Simulation summary

Within rev-vdW-DF2, atomic S on the Si-terminated IrSi(011) surface (axes b < a < c, 1.3 S atoms/nm², most stable site) is found to have a maximum displacement of the host atoms of 0.34 Å and an elastic energy of the host crystal of 0.40 eV.